{"compound": "(110)-oriented CdPo surface", "space_group": "F-43m, No. 216", "system": "14.2 Å film", "method": "r2SCAN+D3(BJ)", "CBM depth below vacuum [eV]": 4.3}